Calculated properties

We ran rev-vdW-DF2 on a bilayer of WSiGeN4 (N-Si-N-W-N-Ge-N from the bottom) on MoSi2N4 in AbBcBbA AbBcBbA stacking (stacking listed bottom to top, anions in uppercase, layers strained to a common in-plane lattice constant) (remark: not checked against measurements) and found that its ΔE relative to AbBcBbA BcCaCcB stacking is 59.95 meV per unit cell, its perpendicular distance between facing atomic planes of neighbouring layers is 3.494 Å and its ΔV (top vacuum − bottom vacuum) is -547.7 mV.